Relaxed structures from a DFT study of Ru(Me-amd)2(CO)2 adsorbed on Ru(0001) precovered with 1.9 Me-amd per nm²

They can include metastable forms and reference structures, such as a clean host or a free molecule. Learned potentials proposed many of the starting structures, and made any amorphous part.

A slab (C22H45N10O2Ru101), relaxed in rev-vdW-DF2 with the first 50 atoms held:
180
Lattice="13.5531 0 0 -6.7765 11.7373 0 0 0 27.5" pbc="T T F"
Ru 0 1.565 6
Ru 2.711 1.565 6
Ru 5.421 1.565 6
Ru 8.132 1.565 6
Ru 10.842 1.565 6
Ru -1.355 3.912 6
Ru 1.355 3.912 6
Ru 4.066 3.912 6
Ru 6.777 3.912 6
Ru 9.487 3.912 6
Ru -2.711 6.26 6
Ru 0 6.26 6
Ru 2.711 6.26 6
Ru 5.421 6.26 6
Ru 8.132 6.26 6
Ru -4.066 8.607 6
Ru -1.355 8.607 6
Ru 1.355 8.607 6
Ru 4.066 8.607 6
Ru 6.776 8.607 6
Ru -5.421 10.955 6
Ru -2.711 10.955 6
Ru 0 10.955 6
Ru 2.711 10.955 6
Ru 5.421 10.955 6
Ru 1.355 0.782 8.138
Ru 4.066 0.782 8.138
Ru 6.777 0.782 8.138
Ru 9.487 0.782 8.138
Ru 12.198 0.782 8.138
Ru 0 3.13 8.138
Ru 2.711 3.13 8.138
Ru 5.421 3.13 8.138
Ru 8.132 3.13 8.138
Ru 10.843 3.13 8.138
Ru -1.355 5.477 8.138
Ru 1.355 5.477 8.138
Ru 4.066 5.477 8.138
Ru 6.777 5.477 8.138
Ru 9.487 5.477 8.138
Ru -2.711 7.825 8.138
Ru 0 7.825 8.138
Ru 2.711 7.825 8.138
Ru 5.421 7.825 8.138
Ru 8.132 7.825 8.138
Ru -4.066 10.172 8.138
Ru -1.355 10.172 8.138
Ru 1.355 10.172 8.138
Ru 4.066 10.172 8.138
Ru 6.777 10.172 8.138
Ru 8.128 6.252 10.244
Ru -4.051 8.611 10.246
Ru -0.006 1.568 10.262
Ru 2.706 1.567 10.271
Ru 5.422 1.567 10.262
Ru 8.134 1.558 10.283
Ru 10.834 1.56 10.286
Ru -1.364 3.914 10.264
Ru 1.352 3.913 10.275
Ru 4.057 3.908 10.274
Ru 6.774 3.918 10.268
Ru 9.491 3.928 10.271
Ru -2.719 6.269 10.274
Ru 0 6.26 10.275
Ru 2.694 6.257 10.281
Ru 5.444 6.275 10.28
Ru -1.351 8.615 10.276
Ru 1.358 8.613 10.266
Ru 4.084 8.601 10.297
Ru 6.778 8.595 10.278
Ru -5.431 10.959 10.272
Ru -2.706 10.955 10.276
Ru 0.002 10.958 10.273
Ru 2.711 10.96 10.287
Ru 5.415 10.957 10.296
Ru 1.365 0.779 12.301
Ru 4.066 0.788 12.308
Ru 6.755 0.827 12.32
Ru -0.044 3.14 12.304
Ru 5.447 3.104 12.313
Ru 8.104 3.141 12.308
Ru 10.857 3.176 12.312
Ru -1.376 5.484 12.321
Ru 4.033 5.466 12.326
Ru -2.697 7.833 12.322
Ru -0.007 7.79 12.312
Ru 2.695 7.828 12.309
Ru 4.07 10.136 12.327
Ru -4.041 10.199 12.302
Ru 9.492 0.807 12.408
Ru 12.174 0.815 12.395
Ru 2.701 3.11 12.381
Ru 1.33 5.445 12.409
Ru 6.772 5.452 12.403
Ru 9.475 5.515 12.423
Ru 8.193 7.859 12.398
Ru 1.344 10.148 12.387
Ru -1.334 10.175 12.399
Ru 6.771 10.217 12.374
Ru 5.396 7.856 12.494
C 5.375 6.259 13.857
C 7.393 8.723 13.984
O 4.368 5.736 14.434
N 11.998 0.908 14.476
N 9.669 0.979 14.496
H 3.879 1.525 14.547
N 2.561 3.151 14.459
N 1.414 5.18 14.491
N 8.97 5.643 14.519
N 1.176 9.883 14.454
N -1.119 10.204 14.481
H 0.515 0.634 14.608
H 8.157 3.707 14.607
O 7.323 9.827 14.559
H 7.583 0.804 14.664
H 0.548 7.074 14.68
H 3.226 10.184 14.694
H -3.098 10.853 14.663
Ru 7.13 6.854 14.774
H 9.902 3.79 15.019
C 10.845 1.038 15.141
C 1.954 4.134 15.131
C 8.93 4.301 15.134
H -2.017 5.515 15.147
H 2.703 8.546 15.123
C 0.015 9.891 15.118
C -0.315 0.993 15.24
C 3.192 2.074 15.217
C 2.411 9.613 15.172
C 8.453 1.014 15.308
C 0.982 6.292 15.325
C -2.343 10.318 15.263
C 9.659 6.482 15.438
H -0.086 2.036 15.531
H 5.888 3.791 15.463
H -2.769 9.328 15.492
H 2.462 1.342 15.612
H 5.156 9.58 15.627
H 8.28 1.998 15.774
C -2.472 6.247 15.833
H -1.887 7.175 15.757
H 1.838 6.734 15.87
N 8.823 7.322 15.946
H 3.812 2.451 16.048
H 8.468 0.259 16.112
H 13.226 0.353 16.139
H 0.213 6.007 16.064
H 8.656 4.364 16.204
N 5.881 7.711 16.193
H 2.375 9.923 16.231
H -2.2 10.884 16.203
N 6.402 5.602 16.383
C 6.008 4.214 16.478
C 5.392 9.02 16.541
C 10.888 1.272 16.637
C 1.844 4.076 16.64
C -0.021 9.538 16.593
H -4.761 9.267 16.698
H 0.734 8.78 16.835
H 11.69 1.978 16.893
H -2.405 5.875 16.872
C 5.672 6.6 16.887
H -1 9.137 16.879
H 9.946 1.678 17.017
H 2.109 3.094 17.04
H 6.764 3.606 17.007
H 5.044 4.088 16.996
H 0.814 4.298 16.957
C -4.504 8.247 17.025
H 2.496 4.829 17.111
H 6.148 9.612 17.094
H 11.095 0.334 17.181
H 4.483 8.95 17.16
H 0.172 10.419 17.229
H -3.467 8.225 17.394
H 3.714 6.748 17.778
H 8.372 7.981 17.855
C 4.75 6.514 18.07
H 4.772 5.514 18.519
H 5.046 7.241 18.841

A slab (C22H45N10O2Ru101), relaxed in rev-vdW-DF2 with the first 50 atoms held:
180
Lattice="13.5531 0 0 -6.7765 11.7373 0 0 0 27.5" pbc="T T F"
Ru 0 1.565 6
Ru 2.711 1.565 6
Ru 5.421 1.565 6
Ru 8.132 1.565 6
Ru 10.842 1.565 6
Ru -1.355 3.912 6
Ru 1.355 3.912 6
Ru 4.066 3.912 6
Ru 6.777 3.912 6
Ru 9.487 3.912 6
Ru -2.711 6.26 6
Ru 0 6.26 6
Ru 2.711 6.26 6
Ru 5.421 6.26 6
Ru 8.132 6.26 6
Ru -4.066 8.607 6
Ru -1.355 8.607 6
Ru 1.355 8.607 6
Ru 4.066 8.607 6
Ru 6.776 8.607 6
Ru -5.421 10.955 6
Ru -2.711 10.955 6
Ru 0 10.955 6
Ru 2.711 10.955 6
Ru 5.421 10.955 6
Ru 1.355 0.782 8.138
Ru 4.066 0.782 8.138
Ru 6.777 0.782 8.138
Ru 9.487 0.782 8.138
Ru 12.198 0.782 8.138
Ru 0 3.13 8.138
Ru 2.711 3.13 8.138
Ru 5.421 3.13 8.138
Ru 8.132 3.13 8.138
Ru 10.843 3.13 8.138
Ru -1.355 5.477 8.138
Ru 1.355 5.477 8.138
Ru 4.066 5.477 8.138
Ru 6.777 5.477 8.138
Ru 9.487 5.477 8.138
Ru -2.711 7.825 8.138
Ru 0 7.825 8.138
Ru 2.711 7.825 8.138
Ru 5.421 7.825 8.138
Ru 8.132 7.825 8.138
Ru -4.066 10.172 8.138
Ru -1.355 10.172 8.138
Ru 1.355 10.172 8.138
Ru 4.066 10.172 8.138
Ru 6.777 10.172 8.138
Ru 10.85 1.572 10.241
Ru -0.004 1.578 10.282
Ru 2.71 1.572 10.276
Ru 5.411 1.56 10.286
Ru 8.145 1.565 10.271
Ru -1.349 3.912 10.273
Ru 1.348 3.921 10.273
Ru 4.065 3.916 10.266
Ru 6.77 3.909 10.273
Ru 9.478 3.903 10.267
Ru 0.005 6.249 10.29
Ru -2.715 6.269 10.259
Ru 2.706 6.255 10.278
Ru 5.417 6.268 10.276
Ru 8.13 6.269 10.28
Ru -4.065 8.61 10.266
Ru -1.36 8.614 10.275
Ru 1.353 8.611 10.266
Ru 4.064 8.598 10.288
Ru 6.776 8.597 10.284
Ru -5.422 10.95 10.259
Ru -2.711 10.957 10.279
Ru -0.009 10.957 10.275
Ru 2.712 10.969 10.274
Ru 5.41 10.95 10.256
Ru 1.369 0.769 12.309
Ru 6.789 0.816 12.339
Ru 2.695 3.104 12.315
Ru 5.422 3.129 12.307
Ru 8.112 3.183 12.325
Ru 6.803 5.436 12.309
Ru -1.364 5.512 12.319
Ru 9.477 5.482 12.311
Ru -2.697 7.805 12.316
Ru -0.01 7.837 12.309
Ru 2.693 7.854 12.323
Ru 1.382 10.14 12.308
Ru -4.1 10.183 12.309
Ru 4.038 10.167 12.318
Ru 6.792 10.193 12.3
Ru 4.049 0.779 12.404
Ru 12.209 0.756 12.359
Ru -0.035 3.082 12.439
Ru 10.844 3.173 12.365
Ru 1.374 5.499 12.431
Ru 4.065 5.46 12.387
Ru 8.144 7.834 12.403
Ru 5.45 7.851 12.403
Ru -1.368 10.184 12.404
Ru 9.504 0.776 12.494
C 8.557 0.987 14.15
N 12.212 1.05 14.435
C -0.987 2.487 14.399
N 11.237 3.108 14.442
N 4.126 0.636 14.485
O 7.382 0.889 14.533
N 3.956 5.307 14.463
N 1.696 5.828 14.501
N 8.008 7.891 14.483
N 5.689 8.083 14.47
N -1.416 10.403 14.476
H 3.182 2.501 14.63
H -1.74 5.144 14.646
H 6.035 5.423 14.65
H -3.508 7.431 14.637
H 0.123 9.006 14.585
H -0.136 6.81 14.673
H 3.598 8.029 14.654
H 0.585 0.209 14.8
H 10.11 4.77 15.017
H 5.97 10.863 15.026
C -2.415 4.391 15.118
C 2.823 5.465 15.142
C 6.857 8.11 15.128
C -2.043 11.377 15.14
C 13.096 0.157 15.182
Ru 10.262 1.363 15.241
H 7.771 3.643 15.153
H 5.348 3.876 15.185
H 0.352 3.959 15.217
C 5.177 4.967 15.175
C 3.523 1.687 15.293
C 0.659 6.438 15.334
C -4.313 7.851 15.266
C 4.477 8.309 15.254
C -0.603 9.483 15.261
H 0.895 2.305 15.424
C 0.009 2.946 15.445
H 4.354 9.37 15.521
H -3.987 8.861 15.582
H -1.209 8.679 15.723
H 2.64 1.329 15.855
H 1.058 7.288 15.916
H 4.241 2.118 16.015
H 0.183 5.734 16.042
H -0.02 9.998 16.042
C 2.97 11.516 16.044
C 7.801 3.302 16.206
H -2.149 4.317 16.189
H 5.191 5.345 16.212
H 9.15 7.204 16.159
H 4.46 7.713 16.183
H 13.098 0.382 16.262
N 9.002 2.546 16.433
H 6.9 2.687 16.37
H -0.436 2.923 16.458
C 2.784 5.243 16.641
C 6.875 8.408 16.614
O 2.614 10.602 16.679
C -2.053 11.358 16.654
H 7.745 4.196 16.851
H 3.474 4.444 16.937
H 7.818 8.879 16.912
H 6.058 9.083 16.894
H 1.779 4.954 16.966
H -1.987 10.336 17.041
H 3.811 0.075 17.055
H 5.586 0.185 17.052
N 10.95 1.973 17.224
H 3.062 6.154 17.199
H 6.76 7.485 17.209
C 9.797 2.606 17.486
H -0.738 1.478 18.074
C 11.737 1.36 18.269
H 11.533 0.275 18.351
H 8.754 4.1 18.63
C 9.467 3.281 18.786
H 11.529 1.809 19.254
H 10.369 3.694 19.258
H 9.006 2.572 19.492

A slab (C22H45N10O2Ru101), relaxed in rev-vdW-DF2 with the first 50 atoms held:
180
Lattice="13.5531 0 0 -6.7765 11.7373 0 0 0 27.5" pbc="T T F"
Ru 0 1.565 6
Ru 2.711 1.565 6
Ru 5.421 1.565 6
Ru 8.132 1.565 6
Ru 10.842 1.565 6
Ru -1.355 3.912 6
Ru 1.355 3.912 6
Ru 4.066 3.912 6
Ru 6.777 3.912 6
Ru 9.487 3.912 6
Ru -2.711 6.26 6
Ru 0 6.26 6
Ru 2.711 6.26 6
Ru 5.421 6.26 6
Ru 8.132 6.26 6
Ru -4.066 8.607 6
Ru -1.355 8.607 6
Ru 1.355 8.607 6
Ru 4.066 8.607 6
Ru 6.776 8.607 6
Ru -5.421 10.955 6
Ru -2.711 10.955 6
Ru 0 10.955 6
Ru 2.711 10.955 6
Ru 5.421 10.955 6
Ru 1.355 0.782 8.138
Ru 4.066 0.782 8.138
Ru 6.777 0.782 8.138
Ru 9.487 0.782 8.138
Ru 12.198 0.782 8.138
Ru 0 3.13 8.138
Ru 2.711 3.13 8.138
Ru 5.421 3.13 8.138
Ru 8.132 3.13 8.138
Ru 10.843 3.13 8.138
Ru -1.355 5.477 8.138
Ru 1.355 5.477 8.138
Ru 4.066 5.477 8.138
Ru 6.777 5.477 8.138
Ru 9.487 5.477 8.138
Ru -2.711 7.825 8.138
Ru 0 7.825 8.138
Ru 2.711 7.825 8.138
Ru 5.421 7.825 8.138
Ru 8.132 7.825 8.138
Ru -4.066 10.172 8.138
Ru -1.355 10.172 8.138
Ru 1.355 10.172 8.138
Ru 4.066 10.172 8.138
Ru 6.777 10.172 8.138
Ru -0.008 1.561 10.259
Ru 2.72 1.58 10.266
Ru 5.41 1.558 10.273
Ru 8.129 1.564 10.271
Ru 10.838 1.567 10.267
Ru -1.373 3.929 10.259
Ru 1.362 3.918 10.275
Ru 4.054 3.909 10.277
Ru 6.773 3.909 10.274
Ru 9.493 3.923 10.293
Ru -2.721 6.261 10.277
Ru -0.001 6.259 10.273
Ru 2.697 6.263 10.273
Ru 5.443 6.279 10.279
Ru 8.128 6.255 10.265
Ru -4.055 8.612 10.267
Ru -1.352 8.605 10.271
Ru 1.358 8.608 10.261
Ru 4.09 8.599 10.305
Ru 6.774 8.597 10.274
Ru -5.424 10.947 10.27
Ru -2.705 10.951 10.269
Ru -0.001 10.956 10.254
Ru 2.71 10.952 10.265
Ru 5.409 10.964 10.276
Ru 1.337 0.805 12.28
Ru 6.76 0.799 12.313
Ru -0.001 3.148 12.276
Ru 5.452 3.099 12.315
Ru 8.099 3.122 12.317
Ru -1.39 5.507 12.316
Ru 4.03 5.482 12.325
Ru -2.703 7.81 12.323
Ru 0.005 7.82 12.314
Ru 2.684 7.872 12.328
Ru -4.015 10.209 12.348
Ru 1.372 10.151 12.306
Ru 4.037 10.161 12.332
Ru 6.763 10.231 12.349
Ru 4.054 0.74 12.352
Ru 9.463 0.782 12.384
Ru 12.165 0.833 12.361
Ru 10.874 3.101 12.366
Ru 2.718 3.153 12.402
Ru 6.763 5.433 12.395
Ru 1.33 5.465 12.395
Ru 9.454 5.513 12.436
Ru 8.192 7.836 12.397
Ru -1.336 10.153 12.405
Ru 5.41 7.852 12.519
C 5.335 6.192 13.888
C 7.044 8.669 13.856
H 1.204 0.297 14.196
N 11.645 1.962 14.224
N -3.537 11.351 14.212
H -0.197 3.254 14.315
N 9.62 0.866 14.465
N 2.78 3.4 14.482
N 1.382 5.267 14.494
N 8.872 5.578 14.537
O 4.298 5.739 14.451
O 7.027 9.782 14.466
N -1.513 10.255 14.501
H 4.274 1.927 14.63
H 0.062 6.876 14.604
H 7.656 0.235 14.712
H 8.081 3.615 14.651
Ru 7.03 6.845 14.769
H 0.33 9.32 14.798
C 2.089 0.224 14.887
C 10.72 1.32 15.018
C -0.805 2.583 14.965
H 9.841 3.733 14.958
C -2.517 10.924 15.031
H 4.787 3.56 15.111
C 8.873 4.226 15.133
C 2.149 4.388 15.14
H -2.086 5.508 15.1
H 4.448 9.099 15.139
C 3.951 2.836 15.155
C 8.582 0.293 15.306
H 2.288 1.226 15.284
C 0.778 6.352 15.258
H -0.11 1.847 15.404
C 9.579 6.442 15.404
C -0.512 9.693 15.398
H 1.539 7.089 15.582
H 2.067 11.004 15.62
H -5.101 11.306 15.672
H -1.175 3.257 15.761
C -2.579 6.147 15.849
N 8.801 7.382 15.819
H -1.993 7.07 15.942
H -0.928 8.843 15.972
H 0.214 5.999 16.14
N 5.755 7.787 16.12
C 4.907 8.954 16.138
H -0.128 10.429 16.123
H 8.379 0.912 16.2
H 3.779 2.58 16.215
H 8.669 4.268 16.217
H -4.516 9.404 16.183
H 5.472 9.873 16.366
C 10.993 1.145 16.491
H 6.52 3.663 16.499
C -2.483 11.288 16.497
C 2.368 4.502 16.633
N 6.404 5.748 16.571
H 5.121 0.262 16.671
H 12.048 0.89 16.66
C -4.411 8.448 16.716
H 3.371 0.022 16.843
H 3.408 4.806 16.82
H -2.577 5.635 16.829
H 10.382 0.344 16.919
H 4.09 8.838 16.87
C 5.668 6.775 16.98
H 10.785 2.072 17.054
H 2.206 3.534 17.131
H 1.712 5.238 17.103
H -3.391 8.357 17.121
H -2.287 10.409 17.125
C 6.427 4.471 17.239
H 8.422 8.457 17.552
H 5.5 4.276 17.806
H 7.277 4.372 17.944
H 3.78 6.807 18.036
C 4.859 6.843 18.249
H 5.059 7.788 18.773
H 5.104 6.017 18.927

A slab (C22H45N10O2Ru101), relaxed in rev-vdW-DF2 with the first 50 atoms held:
180
Lattice="13.5531 0 0 -6.7765 11.7373 0 0 0 27.5" pbc="T T F"
Ru 0 1.565 6
Ru 2.711 1.565 6
Ru 5.421 1.565 6
Ru 8.132 1.565 6
Ru 10.842 1.565 6
Ru -1.355 3.912 6
Ru 1.355 3.912 6
Ru 4.066 3.912 6
Ru 6.777 3.912 6
Ru 9.487 3.912 6
Ru -2.711 6.26 6
Ru 0 6.26 6
Ru 2.711 6.26 6
Ru 5.421 6.26 6
Ru 8.132 6.26 6
Ru -4.066 8.607 6
Ru -1.355 8.607 6
Ru 1.355 8.607 6
Ru 4.066 8.607 6
Ru 6.776 8.607 6
Ru -5.421 10.955 6
Ru -2.711 10.955 6
Ru 0 10.955 6
Ru 2.711 10.955 6
Ru 5.421 10.955 6
Ru 1.355 0.782 8.138
Ru 4.066 0.782 8.138
Ru 6.777 0.782 8.138
Ru 9.487 0.782 8.138
Ru 12.198 0.782 8.138
Ru 0 3.13 8.138
Ru 2.711 3.13 8.138
Ru 5.421 3.13 8.138
Ru 8.132 3.13 8.138
Ru 10.843 3.13 8.138
Ru -1.355 5.477 8.138
Ru 1.355 5.477 8.138
Ru 4.066 5.477 8.138
Ru 6.777 5.477 8.138
Ru 9.487 5.477 8.138
Ru -2.711 7.825 8.138
Ru 0 7.825 8.138
Ru 2.711 7.825 8.138
Ru 5.421 7.825 8.138
Ru 8.132 7.825 8.138
Ru -4.066 10.172 8.138
Ru -1.355 10.172 8.138
Ru 1.355 10.172 8.138
Ru 4.066 10.172 8.138
Ru 6.777 10.172 8.138
Ru 0.006 1.574 10.271
Ru 2.705 1.564 10.279
Ru 5.43 1.556 10.279
Ru 8.131 1.563 10.288
Ru 10.841 1.557 10.268
Ru -1.352 3.909 10.273
Ru 1.35 3.924 10.276
Ru 4.06 3.904 10.265
Ru 6.781 3.911 10.257
Ru 9.485 3.914 10.269
Ru -0.001 6.249 10.268
Ru 5.426 6.249 10.266
Ru -2.7 6.269 10.283
Ru 2.712 6.263 10.271
Ru 8.137 6.262 10.265
Ru -4.063 8.605 10.275
Ru -1.369 8.608 10.28
Ru 1.375 8.624 10.275
Ru 4.06 8.619 10.3
Ru 6.784 8.608 10.285
Ru 5.425 10.944 10.251
Ru -5.428 10.957 10.273
Ru -2.711 10.957 10.253
Ru -0.003 10.959 10.275
Ru 2.713 10.961 10.253
Ru 9.494 0.744 12.328
Ru 4.075 0.797 12.322
Ru 0.01 3.15 12.328
Ru 2.714 3.111 12.326
Ru 5.385 3.115 12.299
Ru 10.84 3.134 12.297
Ru 6.812 5.488 12.3
Ru 9.457 5.491 12.309
Ru 8.149 7.805 12.329
Ru 0 7.877 12.283
Ru -4.055 10.157 12.309
Ru -1.345 10.188 12.315
Ru 1.373 10.162 12.316
Ru 1.358 0.782 12.41
Ru 6.791 0.789 12.413
Ru 12.213 0.816 12.446
Ru 8.118 3.141 12.39
Ru 4.072 5.438 12.36
Ru -1.367 5.459 12.388
Ru 1.385 5.504 12.376
Ru -2.696 7.822 12.433
Ru 2.669 7.795 12.375
Ru 5.455 7.766 12.354
Ru 6.786 10.176 12.385
Ru 4.079 10.189 12.47
C 5.314 9.392 13.926
C 11.353 0.999 14.17
N 2.013 6.705 14.229
H 0.135 7.727 14.339
N 3.968 5.474 14.439
N 1.103 0.323 14.496
N 6.961 0.977 14.502
N 8.026 3.046 14.468
N -1.599 5.475 14.462
N -2.413 7.648 14.508
O 5.279 8.254 14.479
H -4.573 10.271 14.462
H -0.57 3.66 14.591
H 5.667 4.271 14.591
H 9.391 4.624 14.605
H -2.451 9.717 14.701
H -0.37 10.718 14.709
Ru 5.877 11.173 14.806
O 10.606 1.61 14.906
H -3.6 11.735 14.894
C 2.987 6.124 15.014
C 0.97 7.394 14.993
C -4.576 11.233 15.022
C 7.416 2.063 15.138
H 2.704 2.334 15.13
C -2.096 6.513 15.14
C 8.657 4.106 15.246
C -1.166 4.326 15.241
C 5.011 4.862 15.251
H 2.536 10.353 15.305
C -0.367 11.638 15.315
C -2.518 8.834 15.351
C 0.863 1.313 15.484
H 1.352 8.308 15.482
H 5.364 0.1 15.622
H -2.01 3.73 15.625
H 7.937 4.873 15.59
H 7.737 8.451 15.626
H 5.635 5.634 15.738
H 0.499 6.736 15.742
C 1.898 2.32 15.882
H 1.466 3.331 15.927
H -3.472 8.884 15.9
N -0.275 1.073 16.04
H 4.601 4.177 16.016
H 9.206 3.704 16.115
H -0.522 4.627 16.09
H -1.691 8.893 16.084
H -4.734 10.987 16.088
N 4.413 10.613 16.174
C 2.985 10.737 16.244
H 0.234 11.441 16.22
H 9.466 0.057 16.324
N 6.455 9.899 16.435
C 2.877 6.227 16.514
C 7.212 2.195 16.634
C -2.297 6.412 16.639
C 7.399 8.819 16.614
H 2.673 7.261 16.82
H 6.277 1.711 16.946
H 2.32 2.08 16.874
H 7.162 3.248 16.933
H -2.566 5.389 16.926
H 2.042 5.609 16.887
C 5.202 9.824 16.892
H 3.791 5.893 17.011
H -3.1 7.081 16.971
H 11.683 1.94 17.054
H 6.956 7.956 17.139
H 2.559 10.178 17.095
C -0.808 1.707 17.217
H 8.036 1.727 17.2
H -1.385 6.684 17.201
H -5.263 9.14 17.183
H -0.263 2.625 17.486
H 4.747 7.912 17.763
H 12.811 0.995 18.057
C 4.786 8.971 18.056
H 3.799 9.257 18.438
H 5.517 9.064 18.872

A slab (C22H45N10O2Ru101), relaxed in rev-vdW-DF2 with the first 50 atoms held:
180
Lattice="13.5531 0 0 -6.7765 11.7373 0 0 0 27.5" pbc="T T F"
Ru 0 1.565 6
Ru 2.711 1.565 6
Ru 5.421 1.565 6
Ru 8.132 1.565 6
Ru 10.842 1.565 6
Ru -1.355 3.912 6
Ru 1.355 3.912 6
Ru 4.066 3.912 6
Ru 6.777 3.912 6
Ru 9.487 3.912 6
Ru -2.711 6.26 6
Ru 0 6.26 6
Ru 2.711 6.26 6
Ru 5.421 6.26 6
Ru 8.132 6.26 6
Ru -4.066 8.607 6
Ru -1.355 8.607 6
Ru 1.355 8.607 6
Ru 4.066 8.607 6
Ru 6.776 8.607 6
Ru -5.421 10.955 6
Ru -2.711 10.955 6
Ru 0 10.955 6
Ru 2.711 10.955 6
Ru 5.421 10.955 6
Ru 1.355 0.782 8.138
Ru 4.066 0.782 8.138
Ru 6.777 0.782 8.138
Ru 9.487 0.782 8.138
Ru 12.198 0.782 8.138
Ru 0 3.13 8.138
Ru 2.711 3.13 8.138
Ru 5.421 3.13 8.138
Ru 8.132 3.13 8.138
Ru 10.843 3.13 8.138
Ru -1.355 5.477 8.138
Ru 1.355 5.477 8.138
Ru 4.066 5.477 8.138
Ru 6.777 5.477 8.138
Ru 9.487 5.477 8.138
Ru -2.711 7.825 8.138
Ru 0 7.825 8.138
Ru 2.711 7.825 8.138
Ru 5.421 7.825 8.138
Ru 8.132 7.825 8.138
Ru -4.066 10.172 8.138
Ru -1.355 10.172 8.138
Ru 1.355 10.172 8.138
Ru 4.066 10.172 8.138
Ru 6.777 10.172 8.138
Ru 0.01 1.575 10.293
Ru 2.709 1.568 10.266
Ru 5.417 1.557 10.296
Ru 8.126 1.556 10.283
Ru 10.84 1.555 10.27
Ru -1.348 3.914 10.287
Ru 1.342 3.911 10.283
Ru 4.071 3.917 10.259
Ru 6.776 3.907 10.267
Ru 9.481 3.913 10.271
Ru -2.71 6.261 10.262
Ru -0.001 6.261 10.28
Ru 2.706 6.254 10.262
Ru 5.43 6.259 10.263
Ru 8.132 6.266 10.283
Ru -4.072 8.6 10.282
Ru -1.354 8.591 10.265
Ru 1.36 8.613 10.278
Ru 4.07 8.612 10.251
Ru 6.79 8.607 10.282
Ru 2.682 10.949 10.262
Ru -5.432 10.96 10.283
Ru -2.706 10.961 10.269
Ru 0.002 10.964 10.274
Ru 5.426 10.963 10.266
Ru 12.213 0.793 12.304
Ru 5.417 3.137 12.305
Ru 8.152 3.142 12.31
Ru 10.802 3.135 12.304
Ru 9.491 5.441 12.308
Ru 1.379 5.51 12.312
Ru 4.071 5.482 12.287
Ru -2.705 7.83 12.307
Ru 5.419 7.811 12.289
Ru -4.054 10.133 12.296
Ru -1.389 10.171 12.294
Ru 1.405 0.804 12.365
Ru 4.01 0.781 12.365
Ru 6.796 0.792 12.424
Ru 9.471 0.797 12.382
Ru -0.044 3.152 12.424
Ru 2.707 3.174 12.382
Ru -1.37 5.474 12.392
Ru 6.774 5.458 12.386
Ru 0.039 7.841 12.381
Ru 2.765 7.817 12.359
Ru 8.135 7.782 12.441
Ru 1.317 10.104 12.408
Ru 4.131 10.184 12.372
Ru 6.786 10.187 12.352
N 2.712 0.792 14.236
N 0.601 8.942 14.214
C 4.812 10.257 14.229
H -1.179 10.134 14.347
H -4.598 10.511 14.292
N 9.392 0.725 14.544
N 7.058 0.867 14.541
N 2.704 3.087 14.474
N -0.422 3.23 14.526
H 5.595 3.792 14.484
N -1.4 5.336 14.47
N 6.757 5.529 14.466
H -2.306 7.212 14.537
N 8.114 7.409 14.538
N 2.824 8.163 14.457
H 11.429 1.082 14.582
H 5.022 0.546 14.712
H 0.259 1.26 14.728
H 2.152 5.077 14.718
H 4.848 7.713 14.721
H -3.878 8.748 14.826
O 5.89 10.22 14.803
Ru 2.842 10.295 14.775
C 2.826 1.905 15.033
H 10.449 2.503 15.024
C -0.504 9.522 14.991
C -4.212 11.288 14.983
C 10.54 1.405 15.138
C 1.643 8.521 15.083
C 8.192 0.97 15.199
C -0.979 4.271 15.157
C 6.175 4.418 15.192
C -2.169 6.333 15.191
H 3.753 6.403 15.179
C 7.386 6.477 15.164
C 3.884 7.491 15.211
C 5.832 0.953 15.324
C 2.526 4.241 15.334
C -0.058 2.093 15.368
H -3.179 5.957 15.443
C -4.695 8.31 15.41
H -3.277 10.918 15.441
H -1.133 8.75 15.457
H 5.58 1.995 15.565
H 6.952 3.778 15.647
H 3.471 4.557 15.807
H 8.214 9.12 15.794
H -0.118 10.209 15.761
H -4.995 11.366 15.76
H -0.884 1.734 15.994
H 5.469 4.728 15.983
H 0.756 2.351 16.054
H 1.793 4.052 16.138
H -1.679 6.683 16.118
H 10.69 1.14 16.198
H 0.761 6.92 16.174
H 5.893 0.38 16.265
H -4.244 7.79 16.271
H 3.956 7.846 16.252
C 1.26 7.883 16.397
C 3.093 1.758 16.517
C 8.255 1.474 16.624
H 8.684 2.491 16.621
C 3.232 10.364 16.584
H 3.717 0.882 16.722
C -1.189 4.27 16.659
C 7.287 6.507 16.676
H 3.605 2.646 16.91
H -2.265 4.309 16.898
H 6.422 5.945 17.041
H 7.193 7.538 17.04
H 2.137 7.683 17.021
H 0.572 8.502 16.983
H 7.272 1.535 17.094
H 2.169 1.622 17.1
H -0.732 5.162 17.114
H 8.184 6.068 17.147
H -0.767 3.393 17.154
H 8.899 0.848 17.254
O 3.532 10.387 17.72
